Simulation summary

With r²SCAN, we obtain for Mg3Au2Cu (Cmmm) an energy of formation of -0.43 eV/atom.
With rVV10, we obtain for MoGeO2 (C2/m) an energy of formation of -1.36 eV/atom.